Relaxed structures from a DFT study of an adlayer of NH2 on Al/Ru-terminated RuAl(110)

They can include metastable forms and reference structures, such as a clean host or a free molecule. Learned potentials proposed many of the starting structures, and made any amorphous part.

A slab (Al32H26N13Ru32), relaxed in rev-vdW-DF2 with the first 32 atoms held:
103
Lattice="10.3674 0 0 -3.4558 9.7744 0 0 0 22.5" pbc="T T F"
Ru 0.864 1.222 6
Al 3.456 1.222 6
Ru 6.048 1.222 6
Al 8.639 1.222 6
Al 0 3.665 6
Ru 2.592 3.665 6
Al 5.184 3.665 6
Ru 7.776 3.665 6
Ru -0.864 6.109 6
Al 1.728 6.109 6
Ru 4.32 6.109 6
Al 6.912 6.109 6
Al -1.728 8.553 6
Ru 0.864 8.553 6
Al 3.456 8.553 6
Ru 6.048 8.553 6
Al 0 0 8.116
Ru 2.592 0 8.116
Al 5.184 0 8.116
Ru 7.776 0 8.116
Ru -0.864 2.444 8.116
Al 1.728 2.444 8.116
Ru 4.32 2.444 8.116
Al 6.912 2.444 8.116
Al -1.728 4.887 8.116
Ru 0.864 4.887 8.116
Al 3.456 4.887 8.116
Ru 6.048 4.887 8.116
Ru -2.592 7.331 8.116
Al 0 7.331 8.116
Ru 2.592 7.331 8.116
Al 5.184 7.331 8.116
Ru 6.1 1.214 10.247
Al 3.519 1.281 10.184
Al 8.729 1.307 10.153
Al -0.047 3.602 10.225
Al 5.153 3.651 10.217
Ru -0.841 6.073 10.25
Ru 4.332 6.099 10.22
Al 6.933 6.135 10.223
Al 1.766 6.171 10.174
Al -1.766 8.486 10.2
Al 3.396 8.482 10.181
Ru 0.828 8.57 10.244
Ru 6.025 8.562 10.24
Ru 0.921 1.213 10.326
Ru 2.532 3.657 10.293
Ru 7.743 3.681 10.258
Ru 7.802 0.152 12.09
Ru 2.597 0.039 12.212
Al 3.567 4.918 12.23
Ru 1.013 4.975 12.209
Al -0.05 7.34 12.239
Al 5.108 7.384 12.221
Al 5.169 0.008 12.283
Al 6.795 2.584 12.31
Al -1.642 4.794 12.259
Al -3.413 9.677 12.286
Ru 4.326 2.429 12.353
Ru 6.112 5.027 12.43
Al 1.687 2.465 12.646
Ru 7.79 7.285 12.623
Ru 2.558 7.375 12.616
Ru 9.392 2.336 12.701
N 8.308 0.99 13.935
N 4.557 4.986 13.899
N 5.804 2.18 13.974
N 3.011 2.84 13.986
N 8.951 3.985 14.029
N 1.731 5.905 13.967
N 7.004 5.971 14.011
N -0.884 7.159 13.953
N 4.267 7.656 13.984
N 7.046 8.78 14.015
N 1.827 8.864 13.999
N 0.47 2.004 14.152
H 4.251 8.652 14.223
N 2.705 0.044 14.346
H 5.663 1.266 14.421
H 2.957 3.756 14.425
H 4.661 4.125 14.427
H 7.583 1.457 14.493
H 4.756 5.755 14.531
H -0.943 6.313 14.524
H -0.899 8.037 14.516
H 6.241 8.376 14.502
H 0.967 8.582 14.477
H 3.597 0.463 14.622
H 8.961 0.506 14.563
H 0.298 1.093 14.587
H -0.564 4.166 14.568
H 2.458 5.511 14.576
H 7.728 5.509 14.571
H 1.026 6.36 14.56
H 1.998 0.67 14.742
H 3.116 2.146 14.726
H 5.667 2.889 14.7
H 8.216 3.652 14.665
H 6.359 6.448 14.655
H -2.536 8.88 14.663
H 2.555 8.968 14.709
H 3.944 7.135 14.808
H 0.439 2.708 14.898

A slab (Al32H26N13Ru32), relaxed in rev-vdW-DF2 with the first 32 atoms held:
103
Lattice="10.3674 0 0 -3.4558 9.7744 0 0 0 22.5" pbc="T T F"
Ru 0.864 1.222 6
Al 3.456 1.222 6
Ru 6.048 1.222 6
Al 8.639 1.222 6
Al 0 3.665 6
Ru 2.592 3.665 6
Al 5.184 3.665 6
Ru 7.776 3.665 6
Ru -0.864 6.109 6
Al 1.728 6.109 6
Ru 4.32 6.109 6
Al 6.912 6.109 6
Al -1.728 8.553 6
Ru 0.864 8.553 6
Al 3.456 8.553 6
Ru 6.048 8.553 6
Al 0 0 8.116
Ru 2.592 0 8.116
Al 5.184 0 8.116
Ru 7.776 0 8.116
Ru -0.864 2.444 8.116
Al 1.728 2.444 8.116
Ru 4.32 2.444 8.116
Al 6.912 2.444 8.116
Al -1.728 4.887 8.116
Ru 0.864 4.887 8.116
Al 3.456 4.887 8.116
Ru 6.048 4.887 8.116
Ru -2.592 7.331 8.116
Al 0 7.331 8.116
Ru 2.592 7.331 8.116
Al 5.184 7.331 8.116
Al 1.742 6.205 10.145
Ru 6.101 1.212 10.246
Al 8.668 1.239 10.232
Al 3.523 1.315 10.187
Al -0.072 3.575 10.2
Al 5.17 3.661 10.215
Ru -0.844 6.076 10.245
Ru 4.311 6.111 10.212
Al 6.928 6.121 10.23
Al -1.771 8.481 10.192
Al 3.429 8.544 10.194
Ru 0.819 8.607 10.207
Ru 6.039 8.559 10.221
Ru 2.515 3.671 10.31
Ru 7.759 3.677 10.268
Ru 0.908 1.203 10.359
Ru 1.028 4.919 12.146
Ru 2.611 0.059 12.184
Al 3.594 4.939 12.238
Al -0.048 7.347 12.22
Al 5.196 7.372 12.181
Al 5.154 0.042 12.262
Al 6.838 2.503 12.271
Al -1.656 4.807 12.25
Al 6.902 9.67 12.295
Ru 4.354 2.497 12.357
Ru 2.429 7.312 12.438
Ru 4.342 9.769 12.409
Ru 6.108 5.042 12.455
Ru -2.514 7.306 12.628
Ru 9.45 2.374 12.685
Al 1.752 2.468 12.682
N 4.52 5.221 13.929
N 1.731 5.906 13.884
N 4.655 8.131 13.883
N 1.9 8.856 13.938
N 8.338 1.184 13.999
N 5.823 2.289 13.959
N 3.072 2.931 14.015
N -1.343 4.029 14.01
N 7.039 5.992 14.015
N -0.827 7.151 13.968
N -3.098 8.84 14.029
N 0.529 2.005 14.148
H 3.745 7.819 14.238
N 2.822 0.112 14.322
H 3.042 3.857 14.434
H 4.599 6.134 14.384
H 5.667 1.414 14.475
H 7.614 1.698 14.519
H -0.474 4.225 14.516
H 2.464 5.537 14.5
H -0.914 6.305 14.534
H 1.016 6.364 14.461
H -0.824 8.008 14.549
H 1.079 8.569 14.48
H -2.201 9.054 14.485
H 3.751 0.468 14.559
H 0.382 1.081 14.564
H 5.673 3.063 14.608
H 4.714 4.501 14.625
H 7.762 5.532 14.576
H 2.658 9.074 14.59
H 8.966 0.722 14.672
H 2.187 0.829 14.685
H 8.315 3.689 14.672
H 6.373 6.44 14.659
H 6.699 8.348 14.715
H 5.13 8.609 14.651
H 3.275 2.268 14.764
H 0.485 2.701 14.9

A slab (Al32H26N13Ru32), relaxed in rev-vdW-DF2 with the first 32 atoms held:
103
Lattice="10.3674 0 0 -3.4558 9.7744 0 0 0 22.5" pbc="T T F"
Ru 0.864 1.222 6
Al 3.456 1.222 6
Ru 6.048 1.222 6
Al 8.639 1.222 6
Al 0 3.665 6
Ru 2.592 3.665 6
Al 5.184 3.665 6
Ru 7.776 3.665 6
Ru -0.864 6.109 6
Al 1.728 6.109 6
Ru 4.32 6.109 6
Al 6.912 6.109 6
Al -1.728 8.553 6
Ru 0.864 8.553 6
Al 3.456 8.553 6
Ru 6.048 8.553 6
Al 0 0 8.116
Ru 2.592 0 8.116
Al 5.184 0 8.116
Ru 7.776 0 8.116
Ru -0.864 2.444 8.116
Al 1.728 2.444 8.116
Ru 4.32 2.444 8.116
Al 6.912 2.444 8.116
Al -1.728 4.887 8.116
Ru 0.864 4.887 8.116
Al 3.456 4.887 8.116
Ru 6.048 4.887 8.116
Ru -2.592 7.331 8.116
Al 0 7.331 8.116
Ru 2.592 7.331 8.116
Al 5.184 7.331 8.116
Ru 6.095 1.219 10.226
Al 8.675 1.242 10.23
Al 3.531 1.316 10.184
Al -0.066 3.582 10.216
Al 5.155 3.676 10.208
Ru 4.323 6.112 10.203
Al 6.931 6.114 10.23
Al 1.743 6.154 10.171
Al -1.761 8.458 10.188
Ru 0.816 8.595 10.242
Al 3.454 8.56 10.161
Ru 6.056 8.57 10.207
Ru 2.506 3.664 10.332
Ru 7.753 3.669 10.258
Ru -0.847 6.063 10.263
Ru 0.919 1.198 10.368
Al 5.231 7.382 12.148
Ru 2.607 0.047 12.176
Al 6.836 2.495 12.246
Ru 0.938 4.844 12.232
Ru 2.569 7.469 12.225
Al 5.148 0.1 12.262
Ru 4.365 2.532 12.346
Al 8.635 4.797 12.25
Al 3.453 5.027 12.255
Al 0.058 7.26 12.255
Al 6.899 9.666 12.302
Ru 7.784 0.018 12.399
Ru 6.035 5.041 12.454
Ru -2.504 7.304 12.617
Al 1.753 2.421 12.719
Ru 9.435 2.35 12.681
N 4.595 8.148 13.814
N 4.433 5.308 13.897
N -0.813 7.159 13.94
N 1.827 8.738 13.861
N 8.346 1.149 13.993
N 5.857 2.375 13.959
N 3.111 2.911 14.006
N 8.86 3.95 13.976
N 7.009 6 13.999
N -3.111 8.831 14.028
N 0.5 2.025 14.181
H 3.686 7.867 14.199
N 2.775 0.127 14.308
N 1.111 5.057 14.258
H 3.001 3.845 14.394
H 4.506 6.215 14.36
H 1.004 8.413 14.374
H 3.729 0.411 14.548
H 5.686 1.53 14.521
H 7.631 1.668 14.52
H -0.699 4.259 14.532
H -0.64 6.292 14.458
H -0.833 7.992 14.548
H 2.531 9.047 14.539
H -2.208 9.059 14.474
H 0.369 1.092 14.582
H 5.7 3.187 14.56
H 8.089 3.641 14.577
H 4.529 4.584 14.609
H 7.746 5.557 14.557
H 1.633 5.88 14.575
H 6.355 6.456 14.648
H 5.125 8.525 14.605
H 8.964 0.666 14.66
H 2.19 0.874 14.695
H 6.702 8.336 14.728
H 3.379 2.28 14.762
H 0.329 2.702 14.93
H 1.342 4.29 14.896

A slab (Al32H26N13Ru32), relaxed in rev-vdW-DF2 with the first 32 atoms held:
103
Lattice="10.3674 0 0 -3.4558 9.7744 0 0 0 22.5" pbc="T T F"
Ru 0.864 1.222 6
Al 3.456 1.222 6
Ru 6.048 1.222 6
Al 8.639 1.222 6
Al 0 3.665 6
Ru 2.592 3.665 6
Al 5.184 3.665 6
Ru 7.776 3.665 6
Ru -0.864 6.109 6
Al 1.728 6.109 6
Ru 4.32 6.109 6
Al 6.912 6.109 6
Al -1.728 8.553 6
Ru 0.864 8.553 6
Al 3.456 8.553 6
Ru 6.048 8.553 6
Al 0 0 8.116
Ru 2.592 0 8.116
Al 5.184 0 8.116
Ru 7.776 0 8.116
Ru -0.864 2.444 8.116
Al 1.728 2.444 8.116
Ru 4.32 2.444 8.116
Al 6.912 2.444 8.116
Al -1.728 4.887 8.116
Ru 0.864 4.887 8.116
Al 3.456 4.887 8.116
Ru 6.048 4.887 8.116
Ru -2.592 7.331 8.116
Al 0 7.331 8.116
Ru 2.592 7.331 8.116
Al 5.184 7.331 8.116
Ru 0.907 1.206 10.225
Ru 6.071 1.208 10.23
Al 8.672 1.211 10.169
Al 3.526 1.338 10.159
Al -0.017 3.641 10.218
Ru 7.785 3.627 10.245
Al 1.738 6.152 10.228
Al -1.783 8.449 10.191
Al 3.443 8.532 10.198
Ru 6.015 8.55 10.208
Ru 2.554 3.719 10.27
Al 5.192 3.689 10.254
Ru -0.824 6.064 10.253
Ru 4.302 6.108 10.255
Al 6.936 6.096 10.264
Ru 0.853 8.574 10.268
Ru 2.641 0.169 12.101
Al 5.235 0.06 12.243
Al 1.588 2.599 12.211
Al 5.234 7.274 12.211
Al -0.064 7.359 12.225
Al 6.923 9.702 12.205
Al 6.779 2.471 12.266
Al -1.678 4.824 12.274
Al 3.512 4.894 12.269
Ru 9.391 2.246 12.381
Ru 6.13 4.922 12.369
Ru -2.507 7.441 12.443
Ru 7.799 0.003 12.469
Ru 4.195 2.417 12.649
Ru 2.599 7.475 12.658
Ru 0.866 5.065 12.765
N 0.637 2.118 13.79
N 3.153 1.096 13.92
N 7.652 4.572 13.887
N 5.455 6.264 13.91
N 1.452 8.86 13.91
N 8.429 1.294 13.995
N 5.831 2.256 14.018
N 3.551 3.949 14.013
N -0.997 7.196 13.963
N 3.935 8.46 13.984
N 7.136 8.871 13.957
N 1.965 6.205 14.1
H 0.487 8.57 14.099
H 0.637 1.192 14.224
H 7.7 3.668 14.367
H -0.848 6.293 14.432
H 4.655 7.851 14.389
H 2.446 1.596 14.467
H 0.448 2.878 14.476
H 2.696 3.65 14.501
H 4.669 5.919 14.474
H 6.251 6.425 14.534
H 6.351 8.581 14.549
H 3.814 0.641 14.557
H 9.131 0.862 14.607
H 5.732 1.388 14.56
H 7.681 1.685 14.579
H 7.604 5.308 14.6
H 2.624 5.625 14.632
H -2.435 9.07 14.57
H 5.775 3.045 14.672
H 4.301 4.022 14.709
N 0.151 4.556 14.673
H -1.197 7.903 14.678
H -0.823 4.302 14.837
H 1.338 6.694 14.751
H 1.933 8.79 14.81
H 3.52 8.995 14.759
H 0.502 5.064 15.489

A slab (Al32H28N14Ru32), relaxed in rev-vdW-DF2 with the first 32 atoms held:
106
Lattice="10.3674 0 0 -3.4558 9.7744 0 0 0 22.5" pbc="T T F"
Ru 0.864 1.222 6
Al 3.456 1.222 6
Ru 6.048 1.222 6
Al 8.639 1.222 6
Al 0 3.665 6
Ru 2.592 3.665 6
Al 5.184 3.665 6
Ru 7.776 3.665 6
Ru -0.864 6.109 6
Al 1.728 6.109 6
Ru 4.32 6.109 6
Al 6.912 6.109 6
Al -1.728 8.553 6
Ru 0.864 8.553 6
Al 3.456 8.553 6
Ru 6.048 8.553 6
Al 0 0 8.116
Ru 2.592 0 8.116
Al 5.184 0 8.116
Ru 7.776 0 8.116
Ru -0.864 2.444 8.116
Al 1.728 2.444 8.116
Ru 4.32 2.444 8.116
Al 6.912 2.444 8.116
Al -1.728 4.887 8.116
Ru 0.864 4.887 8.116
Al 3.456 4.887 8.116
Ru 6.048 4.887 8.116
Ru -2.592 7.331 8.116
Al 0 7.331 8.116
Ru 2.592 7.331 8.116
Al 5.184 7.331 8.116
Al 8.64 1.222 10.15
Al 5.159 3.6 10.19
Al 0.024 3.731 10.19
Ru 7.776 3.666 10.203
Al 6.912 6.109 10.15
Al 3.43 8.487 10.19
Al -1.703 8.618 10.19
Ru 6.048 8.553 10.203
Al 3.456 1.222 10.254
Ru 6.052 1.191 10.263
Ru 0.86 1.253 10.263
Ru 2.592 3.665 10.276
Ru -0.868 6.14 10.263
Al 1.728 6.109 10.254
Ru 4.324 6.079 10.263
Ru 0.864 8.553 10.277
Ru 9.344 2.569 12.195
Ru 6.208 4.762 12.194
Ru 7.616 7.456 12.195
Ru 4.481 9.649 12.194
Al 1.679 2.541 12.262
Al 3.504 4.791 12.261
Al -0.049 7.427 12.262
Al 1.776 9.678 12.261
Al -0.026 0.173 12.367
Al 6.938 2.271 12.367
Al -1.754 5.06 12.367
Al 5.21 7.158 12.367
Ru 2.532 0.084 12.619
Ru 4.38 2.361 12.619
Ru 0.804 4.971 12.619
Ru 2.652 7.248 12.619
N 0.897 0.384 14.013
N 3.456 1.222 14.029
N 6.016 2.06 14.014
N 1.263 3.34 13.957
N 3.921 3.992 13.957
N -0.831 5.272 14.013
N 1.728 6.11 14.029
N 4.288 6.948 14.013
N -0.464 8.227 13.957
N 2.194 8.879 13.957
N 9.109 2.619 14.327
N 6.441 4.714 14.326
N 7.382 7.506 14.327
N 4.715 9.601 14.326
H 0.32 3.131 14.359
H 4.866 4.202 14.356
H -1.408 8.019 14.359
H 3.139 9.089 14.357
H 5.945 1.183 14.53
H 0.969 1.262 14.53
H -0.759 6.149 14.53
H 4.218 6.07 14.53
H 4.124 0.725 14.634
H 2.789 1.72 14.634
H 6.011 2.879 14.64
H -0.828 4.452 14.638
H 2.395 5.612 14.634
H 1.06 6.608 14.634
H 4.283 7.766 14.639
H -2.555 9.34 14.638
H 7.942 0.765 14.659
H 9.345 1.683 14.663
H 8.16 2.78 14.68
H 3.367 3.565 14.698
H 1.82 3.767 14.697
H 7.388 4.546 14.68
H 6.213 5.652 14.66
H 7.616 6.569 14.662
H 6.433 7.668 14.679
H 1.64 8.453 14.698
H 0.093 8.653 14.697
H 5.662 9.433 14.679

A slab (Al32H28N14Ru32), relaxed in rev-vdW-DF2 with the first 32 atoms held:
106
Lattice="10.3674 0 0 -3.4558 9.7744 0 0 0 22.5" pbc="T T F"
Ru 0.864 1.222 6
Al 3.456 1.222 6
Ru 6.048 1.222 6
Al 8.639 1.222 6
Al 0 3.665 6
Ru 2.592 3.665 6
Al 5.184 3.665 6
Ru 7.776 3.665 6
Ru -0.864 6.109 6
Al 1.728 6.109 6
Ru 4.32 6.109 6
Al 6.912 6.109 6
Al -1.728 8.553 6
Ru 0.864 8.553 6
Al 3.456 8.553 6
Ru 6.048 8.553 6
Al 0 0 8.116
Ru 2.592 0 8.116
Al 5.184 0 8.116
Ru 7.776 0 8.116
Ru -0.864 2.444 8.116
Al 1.728 2.444 8.116
Ru 4.32 2.444 8.116
Al 6.912 2.444 8.116
Al -1.728 4.887 8.116
Ru 0.864 4.887 8.116
Al 3.456 4.887 8.116
Ru 6.048 4.887 8.116
Ru -2.592 7.331 8.116
Al 0 7.331 8.116
Ru 2.592 7.331 8.116
Al 5.184 7.331 8.116
Al 3.456 1.222 10.242
Al 8.639 1.222 10.166
Al 5.17 3.629 10.202
Al 0.014 3.702 10.202
Ru 7.775 3.666 10.194
Al 1.728 6.109 10.242
Al 6.911 6.109 10.166
Al 3.442 8.516 10.202
Al -1.714 8.59 10.202
Ru 6.047 8.553 10.194
Ru 0.871 1.235 10.266
Ru 6.041 1.21 10.266
Ru 2.592 3.666 10.259
Ru -0.857 6.122 10.266
Ru 4.313 6.097 10.266
Ru 0.864 8.553 10.259
Al 1.705 2.536 12.234
Ru 9.4 2.489 12.225
Al 3.479 4.797 12.235
Ru 6.151 4.843 12.225
Al -0.023 7.423 12.234
Ru 7.672 7.376 12.224
Al 1.751 9.684 12.235
Ru 4.423 9.73 12.225
Al 10.344 0.045 12.33
Al 6.936 2.399 12.329
Al 8.616 4.932 12.33
Al 5.208 7.286 12.33
Ru 2.543 0.079 12.605
Ru 4.369 2.366 12.606
Ru 0.814 4.967 12.605
Ru 2.642 7.253 12.605
N 0.92 0.411 13.981
N 3.456 1.223 14.025
N 5.992 2.035 13.982
N 1.232 3.321 13.955
N 3.952 4.012 13.956
N -0.808 5.299 13.981
N 1.728 6.11 14.025
N 4.265 6.922 13.982
N -0.495 8.209 13.955
N 2.224 8.899 13.956
N 8.906 2.588 14.217
N 6.646 4.745 14.216
N 7.179 7.475 14.217
N 4.918 9.632 14.217
H 0.318 3.035 14.349
H 4.867 4.298 14.349
H -1.411 7.923 14.348
H 3.138 9.186 14.35
H 6.043 1.093 14.37
H 0.868 1.355 14.367
H 4.315 5.979 14.37
H -0.861 6.243 14.366
H 9.074 0.517 14.563
H 4.133 0.736 14.629
H 2.779 1.71 14.628
H 8.203 1.932 14.563
H 8.646 3.483 14.633
H 6.914 3.85 14.629
H 7.347 5.404 14.562
H 2.405 5.624 14.628
H 1.051 6.596 14.627
H 6.477 6.818 14.562
H 6.914 8.371 14.629
H 5.183 8.738 14.632
H 3.387 3.622 14.714
H 1.797 3.713 14.712
H 1.659 8.508 14.713
H 0.069 8.599 14.714
H 5.771 2.663 14.756
H -0.584 4.676 14.758
H 4.043 7.549 14.757
H -2.313 9.561 14.758

A slab (Al32H28N14Ru32), relaxed in rev-vdW-DF2 with the first 32 atoms held:
106
Lattice="10.3674 0 0 -3.4558 9.7744 0 0 0 22.5" pbc="T T F"
Ru 0.864 1.222 6
Al 3.456 1.222 6
Ru 6.048 1.222 6
Al 8.639 1.222 6
Al 0 3.665 6
Ru 2.592 3.665 6
Al 5.184 3.665 6
Ru 7.776 3.665 6
Ru -0.864 6.109 6
Al 1.728 6.109 6
Ru 4.32 6.109 6
Al 6.912 6.109 6
Al -1.728 8.553 6
Ru 0.864 8.553 6
Al 3.456 8.553 6
Ru 6.048 8.553 6
Al 0 0 8.116
Ru 2.592 0 8.116
Al 5.184 0 8.116
Ru 7.776 0 8.116
Ru -0.864 2.444 8.116
Al 1.728 2.444 8.116
Ru 4.32 2.444 8.116
Al 6.912 2.444 8.116
Al -1.728 4.887 8.116
Ru 0.864 4.887 8.116
Al 3.456 4.887 8.116
Ru 6.048 4.887 8.116
Ru -2.592 7.331 8.116
Al 0 7.331 8.116
Ru 2.592 7.331 8.116
Al 5.184 7.331 8.116
Al 8.639 1.222 10.138
Al 3.455 1.222 10.248
Al 5.164 3.622 10.202
Al 0.014 3.714 10.2
Ru 7.768 3.664 10.196
Al 1.727 6.109 10.243
Al 6.911 6.11 10.171
Al 3.441 8.504 10.2
Al -1.71 8.596 10.203
Ru 6.054 8.555 10.196
Ru 0.861 1.239 10.271
Ru 6.05 1.205 10.271
Ru 2.59 3.66 10.264
Ru -0.86 6.128 10.262
Ru 4.316 6.09 10.263
Ru 0.865 8.558 10.264
Ru 9.388 2.48 12.214
Al 3.486 4.803 12.238
Ru 6.166 4.823 12.224
Al -0.032 7.415 12.238
Ru 7.655 7.397 12.226
Ru 4.434 9.739 12.213
Al 1.704 2.537 12.251
Al -1.751 4.949 12.314
Al 5.205 7.271 12.314
Al 1.751 9.681 12.25
Al -0.024 0.066 12.358
Al 6.935 2.378 12.357
Ru 2.526 0.078 12.615
Ru 4.386 2.366 12.615
Ru 0.828 4.961 12.599
Ru 2.626 7.257 12.598
N -0.817 5.241 13.947
N 4.271 6.976 13.947
N -0.537 8.184 13.95
N 0.908 0.412 14.027
N 3.456 1.222 14.03
N 6.005 2.033 14.027
N 1.313 3.347 13.953
N 3.991 4.034 13.95
N 1.727 6.109 14.017
N 2.142 8.872 13.952
N 6.68 4.746 14.215
N 7.142 7.475 14.218
N 9.184 2.576 14.325
H 4.906 4.349 14.324
H -1.45 7.869 14.324
N 4.639 9.641 14.323
H 5.984 1.079 14.396
H 0.931 1.366 14.394
H 0.369 3.146 14.366
H 4.286 6.089 14.45
H 3.086 9.074 14.366
H 7.382 5.409 14.547
H -0.832 6.127 14.451
H 4.122 0.716 14.63
H 2.79 1.726 14.63
H -0.825 4.444 14.597
H 2.409 5.635 14.623
H 1.043 6.584 14.623
H 6.434 6.818 14.55
H 4.275 7.771 14.599
H 7.929 0.81 14.677
H 9.362 1.633 14.677
H 8.275 2.833 14.72
H 3.449 3.645 14.725
H 1.887 3.774 14.678
H 6.925 3.863 14.664
H 1.568 8.444 14.678
H 6.906 8.359 14.669
H 0.006 8.573 14.724
H 5.545 9.372 14.716
H 5.737 2.654 14.792
H -2.278 9.567 14.792

A slab (Al32H28N14Ru32), relaxed in rev-vdW-DF2 with the first 32 atoms held:
106
Lattice="10.3674 0 0 -3.4558 9.7744 0 0 0 22.5" pbc="T T F"
Ru 0.864 1.222 6
Al 3.456 1.222 6
Ru 6.048 1.222 6
Al 8.639 1.222 6
Al 0 3.665 6
Ru 2.592 3.665 6
Al 5.184 3.665 6
Ru 7.776 3.665 6
Ru -0.864 6.109 6
Al 1.728 6.109 6
Ru 4.32 6.109 6
Al 6.912 6.109 6
Al -1.728 8.553 6
Ru 0.864 8.553 6
Al 3.456 8.553 6
Ru 6.048 8.553 6
Al 0 0 8.116
Ru 2.592 0 8.116
Al 5.184 0 8.116
Ru 7.776 0 8.116
Ru -0.864 2.444 8.116
Al 1.728 2.444 8.116
Ru 4.32 2.444 8.116
Al 6.912 2.444 8.116
Al -1.728 4.887 8.116
Ru 0.864 4.887 8.116
Al 3.456 4.887 8.116
Ru 6.048 4.887 8.116
Ru -2.592 7.331 8.116
Al 0 7.331 8.116
Ru 2.592 7.331 8.116
Al 5.184 7.331 8.116
Al 3.458 1.224 10.247
Al 8.632 1.181 10.154
Al 5.176 3.624 10.207
Ru 7.785 3.645 10.215
Al 0.034 3.724 10.184
Al 1.73 6.113 10.242
Al 6.916 6.091 10.172
Al 3.453 8.513 10.209
Ru 6.059 8.536 10.182
Al -1.705 8.6 10.198
Ru 0.863 1.244 10.266
Ru 6.05 1.21 10.274
Ru 2.6 3.663 10.26
Ru -0.857 6.13 10.267
Ru 4.314 6.088 10.253
Ru 0.871 8.562 10.264
Al 1.71 2.542 12.236
Ru 9.392 2.51 12.167
Al 3.487 4.812 12.232
Ru 6.167 4.813 12.238
Al -0.03 7.432 12.239
Ru 7.663 7.39 12.217
Al 10.318 0.059 12.31
Al -1.744 4.962 12.337
Al 5.217 7.254 12.283
Al 1.753 9.685 12.259
Ru 4.412 9.737 12.264
Al 6.927 2.362 12.395
Ru 2.505 0.083 12.608
Ru 4.365 2.366 12.622
Ru 0.824 4.969 12.597
Ru 2.631 7.267 12.598
N 1.258 3.334 13.939
N 4.289 6.991 13.915
N 0.849 0.394 13.985
N 3.407 1.233 14.032
N 5.96 2.015 14.044
N 3.962 4.038 13.95
N -0.794 5.3 13.981
N 1.762 6.092 14.014
N -0.557 8.202 13.953
N 2.131 8.867 13.984
N 9.034 2.608 14.185
N 6.677 4.709 14.225
N 7.127 7.468 14.21
H 0.322 3.055 14.315
H 4.87 4.346 14.339
H -1.485 7.904 14.32
H 5.906 1.053 14.388
H 0.79 1.33 14.39
H -0.812 6.233 14.395
H 3.051 8.98 14.428
N 4.721 9.62 14.399
H 8.6 1.754 14.523
H 4.314 6.124 14.451
H 6.496 6.728 14.52
H 4.411 7.833 14.514
H 2.721 1.731 14.616
H 8.527 3.386 14.608
H 7.405 5.332 14.581
H 2.458 5.61 14.599
H 1.095 6.564 14.64
H 6.713 8.312 14.608
H 9.14 0.012 14.704
H 4.059 0.732 14.652
H 1.814 3.731 14.698
H 3.4 3.656 14.714
H 6.854 3.81 14.675
H -0.633 4.624 14.728
H 1.528 8.421 14.675
H -0.03 8.605 14.732
H -2.394 9.514 14.739
H 5.689 2.624 14.819
H 7.624 0.527 14.938

A slab (Al32H30N15Ru32), relaxed in rev-vdW-DF2 with the first 32 atoms held:
109
Lattice="10.3674 0 0 -3.4558 9.7744 0 0 0 22.5" pbc="T T F"
Ru 0.864 1.222 6
Al 3.456 1.222 6
Ru 6.048 1.222 6
Al 8.639 1.222 6
Al 0 3.665 6
Ru 2.592 3.665 6
Al 5.184 3.665 6
Ru 7.776 3.665 6
Ru -0.864 6.109 6
Al 1.728 6.109 6
Ru 4.32 6.109 6
Al 6.912 6.109 6
Al -1.728 8.553 6
Ru 0.864 8.553 6
Al 3.456 8.553 6
Ru 6.048 8.553 6
Al 0 0 8.116
Ru 2.592 0 8.116
Al 5.184 0 8.116
Ru 7.776 0 8.116
Ru -0.864 2.444 8.116
Al 1.728 2.444 8.116
Ru 4.32 2.444 8.116
Al 6.912 2.444 8.116
Al -1.728 4.887 8.116
Ru 0.864 4.887 8.116
Al 3.456 4.887 8.116
Ru 6.048 4.887 8.116
Ru -2.592 7.331 8.116
Al 0 7.331 8.116
Ru 2.592 7.331 8.116
Al 5.184 7.331 8.116
Al 3.482 1.236 10.194
Al 8.667 1.204 10.219
Al 5.174 3.637 10.229
Ru 7.77 3.647 10.235
Al -0.012 3.669 10.235
Ru -0.857 6.105 10.176
Al 1.724 6.116 10.228
Ru 4.321 6.096 10.231
Al 6.913 6.1 10.188
Ru 0.868 8.533 10.231
Al 3.453 8.528 10.225
Al -1.715 8.588 10.169
Ru 6.09 1.212 10.251
Ru 0.854 1.27 10.272
Ru 2.583 3.681 10.252
Ru 6.024 8.552 10.282
Al 1.714 9.765 12.134
Al 6.997 2.338 12.217
Al 8.625 4.906 12.197
Al 3.437 4.976 12.243
Al 5.203 7.212 12.232
Ru -2.474 7.35 12.237
Ru 2.541 0.121 12.278
Al 1.759 2.608 12.326
Al -0.032 7.38 12.305
Al 6.866 9.751 12.284
Ru 0.76 4.922 12.357
Ru 4.285 2.549 12.549
Ru 6.066 4.798 12.474
Ru 2.524 7.339 12.605
Ru 4.278 9.62 12.587
Ru -0.545 2.42 13.198
N 4.179 0.697 13.508
N 1.13 0.949 13.722
N 8.467 3.966 13.836
N 7.085 1.425 13.919
N 5.748 6.368 13.91
N 5.889 9.287 13.935
N 2.793 2.937 14.046
N 5.358 3.596 14.002
N 3.061 5.777 13.966
N 0.881 7.696 13.958
N 3.402 8.494 14.022
H 0.729 0.225 14.336
H 6.185 1.131 14.319
H 1.638 1.608 14.323
H 7.627 3.576 14.263
H 6.658 6.681 14.299
N -2.089 7.333 14.291
H 5.946 8.352 14.342
H 0.88 8.646 14.334
H 2.771 3.891 14.41
H 2.144 5.538 14.428
H 3.939 0.737 14.505
N 0.582 5.024 14.503
H 5.99 3.035 14.585
H 4.707 4.086 14.629
H -1.37 4.448 14.568
H -1.405 8.041 14.57
H 4.09 8.036 14.636
H 2.737 8.991 14.632
H 9.243 0.21 14.689
H 7.804 1.499 14.652
H 5.228 5.926 14.671
H 3.682 6.196 14.658
H -1.756 6.46 14.719
H 0.994 7.013 14.707
H 3.137 2.339 14.806
H 0.451 4.099 14.921
H -0.076 5.666 14.962
N -0.721 2.089 15.247
H 0.156 1.846 15.723
H 9.246 2.858 15.799
H -1.133 9.395 16.313
N 3.02 0.324 16.581
H 0.264 9.607 17.143
H 2.546 0.972 17.217
